| crystal | space group | theory | computed band gap [eV] | measured |
|---|---|---|---|---|
| GeS2 | I213 | DFT-HSE06 | 3.73 | GeS2 (phase not stated): band gap 3.4 eV |
| FeGe16Si6O44(PO4) | P1 | DFT-HSE06 | 4.77 | - |
| Zn4PS2Br | I-4 | DFT-HSE06 | 2.91 | - |
| Ba2CaMoO6 | I4/m | G0W0 with spin-orbit coupling | 3.93 | - |
| OsPTe | P21/c | DFT-HSE06 | 1.95 | - |
| CuZn7Ta16O48 | C2/m | r2SCANh | 2.58 | - |
| Sc2TiO5 | Cmcm | DFT-HSE06 | 4.92 | - |
| CaFe2O4-type CaGa2O4 | - | DFT-HSE06 | 5.04 | - |
| Ba2GaTaO6 | Fm-3m | DFT-HSE06 | 5.53 | - |
| Pd7Al8 | Pm-3m | DFT-r2SCAN | 0.00 | - |
| Na4Hf2Si3O12 | R-3c | DFT-HSE06 | 6.12 | - |
| Yb2Pa2O7 | Fd-3m | DFT-HSE06 | 0.00 | - |